Calculated properties

| crystal | space group | system | method | result |
|---|---|---|---|---|
| Zr5Se2S2 | C2/m | - | MACE-MPA-0 (machine-learned potential) | shear modulus (Hill average) 32.42 GPa; Young's modulus (Hill average) 84.87 GPa; highest zone-centre vibration of the computed cell 277.9 cm⁻¹; energy of mixing from Zr5Se4 and Zr5S4 in the I4/m structure 6.167 meV/atom; Poisson's ratio (Hill average) 0.309; longitudinal speed of sound in a polycrystal 4.462 km/s |
| La5RuSn2 | - | (010)-cut slab, about 12 Å thick (on the ordered crystal's own axes), with Lu for the outermost La | HSE06 hybrid DFT | work function 3.32 eV |